Calculated properties

Formula, Space group, Case, Functional, Result, lab value
Cu2ZnSnSe4, I-42m, -, DFT (PBE), calculated largest eigenvalue gap in the neighborhood of the Fermi level 0.278 eV; calculated gap between the highest occupied and lowest unoccupied levels 0.000 eV, "Cu2ZnSnSe4 (kesterite, I-4): band gap 1.0 eV (approximate value)"
Hf-W-Fe compound HfWFe2, "P4/mmm, No. 123", "(110) surface, 6.4 Å thick film", DFT (PBEsol), γ_surf 2.39 J/m2, -